{"compound": "SiHF adsorbed on Si-terminated HfSi(210) (axes b < c < a)", "method": "optB88-vdW//rev-vdW-DF2", "remark": "the same calculation in rev-vdW-DF2 missed its lab check", "E_form (ref. HF(g), SiH4(g), H2(g)) [eV]": -1.78}
{"compound": "WO2Cl2* → WO2Cl* + Cl* on tetragonal WSi2(112), Si-terminated, 4.0 N(CH3)2 nm⁻² precoverage", "system": "supercell area of 1.24 nm²", "method": "rev-vdW-DF2", "remark": "this method missed its lab check on clean surfaces' barriers; the saddle has no imaginary mode on a rigid slab; the surface itself rearranges; the layer rearranges into a higher form than its reference, and a lower one may exist; any barrier to entering the layer is left out", "apparent activation barrier, referenced to the gas-phase reactant [eV]": -0.69}
{"compound": "unsupported (010) nanosheet comprising 6 cationic layers of orthorhombic Pca21-Hf0.5Zr0.5O2", "system": "polar axis c, Hf and Zr in alternate planes, 2×1 cell, bare, doped with 2 N for O and 1 O vacancy per 53 Å² cell, dopants in the middle layers", "method": "r²SCAN on r²SCAN+rVV10 geometries", "remark": "not checked against measurements; the doped film is only metastable; includes a rearrangement of a face", "solution energy with NH3 consumed and H2O released [eV per N]": 2.763, "absolute change on doping in the vacuum-level difference between the two faces [eV]": 0.01}
{"compound": "amorphous indium-gallium oxide (2:1 In:Ga)", "system": "Ga atom (with a share of the trapped electrons; neighbours O at 1.87, 1.92 and 1.92 Å; nearest metal In at 2.72 Å; 1.68 Å from the defect) at an O vacancy (charge 0; the missing O was bonded to 2 In and 1 Ga; nearest metals Ga at 1.7 Å, In at 1.9 Å, In at 2.4 Å, In at 3.0 Å and Ga at 3.1 Å)", "method": "LAK on r²SCAN geometries", "remark": "such values missed their lab check; a learned potential made the glass; the sign means little, as η is near 1", "NQCC C_Q for Ga-71 [MHz]": -17.7, "electric-field-gradient (EFG) asymmetry η": 0.93}
{"compound": "intermediate in the aqueous cleavage of the Si-O bond of SiF2-O in the ring SiF2O(SiH2O) (a cluster model of strained SiO2) by water (helped by H3PO4)", "system": "3 further explicit waters, etchant at 1 mol/L, associative path; at this point: adduct", "method": "ωB97M-V/SMD//B3LYP-D4", "Si-O WBO (bond to leaving group)": 0.48, "IAO partial charge of the central Si [e]": 1.98, "charge of the departing O atom in the intrinsic atomic orbital basis [e]": -1.01}
{"compound": "SiH3Cl adsorbed on the Si-terminated Mo3Si(110) surface pre-covered by 5.9 I nm⁻²", "system": "supercell area of 1.35 nm²", "method": "optB88-vdW//rev-vdW-DF2", "remark": "the same calculation in rev-vdW-DF2 missed its lab check on clean surfaces", "surface binding energy of the adsorbate, E_b (negative if bound) [eV]": -0.30}
{"compound": "4H-carborundum", "space_group": "P63mc", "system": "Mo at the Si position, 4H polytype, charge -1, spin 3/2, on the quasi-cubic site of Si, about Cs symmetry, nucleus: Si with 4 C at 1.83 to 1.89 Å, 3.12 Å from the atom with the most spin, mean of 2 alike", "method": "HSE06 hybrid DFT", "integrated spin magnetization in the atom's Voronoi volume [electrons]": 0.036, "s contribution to the site's PAW-sphere spin magnetisation [electrons]": 0.004, "N_p↑ − N_p↓ in the atom's PAW sphere [electrons]": 0.008, "integrated d spin density inside the atomic PAW sphere [electrons]": 0.006}
{"compound": "gallium mononitride (GaN)", "space_group": "P63mc", "system": "primary Ga recoil, wz, primary knock-on atom with 4 N neighbours, 192 atoms, T = 0 K, launched along [-0.52 1 -0.48 0.13], 41° off a bond, passing 0.5 Å from the Ga atom 3.2 Å downrange, one run at E_PKA = 46.9 eV", "method": "r²SCAN molecular dynamics", "PE at 652.46 fs, referenced to the perfect lattice [eV]": 22.32}